hafnium zirconate (HfZrO4) [#7], Ga–Ta defect pair (Ga_{Hf}–Ta_{Hf}), ordered alloy phase by hybrid DFT (HSE06) (remark: some electrons of Ga_Hf–Ta_Hf(-5) may be the host's own; Ga_Hf–Ta_Hf(-5) may not be converged; the host may rearrange around Ga_Hf–Ta_Hf(-5); shallow levels aren't counted) => lowest stable charge -5 e
Sr2Ni(SeO3)3 [#2], (001) slab, O termination above Se, O, O and O, from the bulk band edges by r2SCAN+U => electron affinity 3.5 eV
Sr-Cu-Sn compound SrCu2Sn2 [#12], (100) slab, half a layer of Sr termination above Sn by DFT (r2SCAN) => surface energy 0.8 J/m²
barium trimolybdate (BaMo3O10) [#14], (10-1) slab, 2 O termination above O, Mo, MoO, O, half a layer of O, Ba, O, Mo, 2 O, O, 2 O, O and Mo, pattern: 1 of 2 that end so, from the bulk band edges by hybrid DFT (HSE06) => ionization energy 9.5 eV
barium bismuth indium selenide (Ba2BiInSe5) [#36], Bi-on-Ba antisite, 4a site (0, 0.11, 0), most favorable growth conditions for the defect by r2SCAN+rVV10 with HSE06 band edges (remark: further charges may be stable) => formation energy with Fermi level at valence band top (charge +1) -0.72 eV, formation energy with Fermi level at valence band top (charge 0) 1.05 eV
Sr2AuN [Cmcm] by DFT (r2SCAN) => formation energy -0.7 eV per atom
In2O3, Cu migration by the interstitial mechanism, bixbyite, charge +1 by RPA+ on HSE06's orbitals (remark: this method missed its lab check) => migration barrier (in all three dimensions) 0.32 eV
SrRhPt [Imma], (101) surface, ending in Rh over Sr and, on the other side, ending in Sr over RhPt2 by DFT (r2SCAN) => mean surface energy 1.30 J/m², mean tensile surface stress averaged over directions 2.4 N/m
mitrofanovite Pt3Te4 [R-3m], neutral Pt vacancy, site 6c at 0 0 0.15, Pt-rich by r2SCAN+rVV10 => formation energy 2.2 eV
Sr5Si2N6 [#15], (11-1) slab, Sr termination above N, from the bulk band edges by DFT (r2SCAN) => electron affinity 0.1 eV
SnGeS3 [#14], Sn-on-Ge antisite by r2SCAN+rVV10 with HSE06 band edges (remark: further charges may be stable) => transition level above valence band (+1/0) 0.03 eV, transition level below conduction band (+1/0) 2.13 eV
Sc3Ru3GeP2 [#189], (10-10) slab, Sc termination above P by DFT (r2SCAN) => work function 3.4 eV
gold tin antimonide (Au3Sn2Sb2) [#12], (40-1) slab, Sn termination above Au by r2SCAN+rVV10 => tensile surface stress averaged over directions 1.0 N/m
GaAl3As4 [P-43m], Al vacancy by hybrid DFT (HSE06) => transition level above valence band (-2/-3) 1.30 eV, transition level below conduction band (-2/-3) 0.60 eV
α-gallium mononitride, Sc–Ga defect pair (Sc_{Ga}–Ga_{i}) by hybrid DFT (HSE06) (remark: Sc_Ga–Ga_i(+3) has rearranged away from the named sites) => binding energy (positive if they attract) (Sc_Ga(0) + Ga_i(+3) → Sc_Ga–Ga_i(+3)) 1.38 eV
Ti-V-Ru compound TiV2Ru [#71], neutral vanadium vacancy, V-rich by DFT (r2SCAN) => unrelaxed formation energy 3.43 eV, change of net moment 0.0 μB
φ-Mn3Al10, dilute La dopant by DFT (r2SCAN) (remark: it replaces Al) => heat of solution at saturation 2.71 eV, change of volume 23.5 Å³ per solute atom
Sc5SiSe5 [C2/m], (001) surface, ending in half a plane of Se over ScSe by DFT (r2SCAN) => work function 4.4 eV
NdBi2O4Br [#123], H interstitial by r2SCAN with HSE06 band edges (remark: 4f levels left out) => transition level above valence band (+1/0) 2.13 eV, transition level below conduction band (+1/0) 0.01 eV
GaAl3N4 [Pm], Al on Ga's site, in the growth that favours it most by r2SCAN with HSE06 band edges => formation energy with Fermi level at valence band top (charge 0) -0.10 eV
Sr2LaCu2GaO7 [#46], (100) slab, half a layer of La termination above 2 O, from the bulk band edges by hybrid DFT (HSE06) (remark: The ionisation energy lies outside the usual range, so it may be wrong) => ionization energy 2.0 eV
lead uranate (PbUO4) [#57], O vacancy, at (0.3, 0.09, 0.58), Wyckoff 8e, for the growth condition that minimizes the defect's E_f by r2SCAN with HSE06 band edges (remark: further charges may be stable) => formation energy with Fermi level in mid gap 0.68 eV
zinc-blende indium monophosphide [#216], Zn–vacancy defect pair (Zn_{In}–V_{In}) by DFT (r2SCAN) (remark: Zn_In–v_In can rearrange into a lower defect; v_In can rearrange into a lower defect) => binding energy (positive if they attract) (Zn_In(-1) + v_In(-2) → Zn_In–v_In(-3)) -0.34 eV
tantalum vanadium oxide (Ta9VO25) [#82], N dopant on an O site, Wyckoff site 8g, x = 0.06, y = 0.43, z = 0.49, growth conditions minimizing the defect's E_form by r2SCAN with HSE06 band edges (remark: further charges may be stable) => formation energy with Fermi level in mid gap 3.18 eV
Cs3IO5 [Cmcm], Sr on Cs's site, site 8e at 0.27 0 0 by r2SCAN with HSE06 band edges => unpaired electrons (charge +1) 0.00, unpaired electrons (charge 0) 1, unpaired electrons (charge -1) 0.00
Na2Cu5Si4O14 [#2], (122) slab, O (out of SiO) termination above O, Si, Si (out of SiO) and O, from the bulk band edges by DFT (r2SCAN) => ionization energy 6.4 eV
Ti-Ni-Bi compound TiNiBi [#51] by r2SCAN+rVV10 => theoretical layer band gap 0.00 eV
sperrylite (platinum diarsenide), S dopant on an As site by r2SCAN with HSE06 band edges (remark: further charges may be stable) => transition level above valence band (+1/0) 0.61 eV, transition level below conduction band (+1/0) 0.00 eV
hafnium nickel phosphide (HfNi4P2) [#136], (211) slab, Ni termination above NiP by DFT (r2SCAN) => tensile surface stress averaged over directions 1.7 N/m
C24H32CuN4O6 [P-1], (011) surface, ending in 2 H (out of C2H3) over O, H (out of 3 H), 2 H (out of 3 H), 2 H, C, N, C2H (out of C2H3) and 2 C, from the bulk band edges by r2SCAN+rVV10 => electron affinity 2.8 eV
Bi8Te3 [R-3m] by r2SCAN+rVV10 => nearest neighbours (Bi–Bi) 3.06 Å, nearest neighbours (Bi–Te) 3.08 Å
zinc-blende ZnTe [#216], migration of the Mg interstitial, 2+ charge state by DFT (r2SCAN) => migration barrier (in all three dimensions) 0.61 eV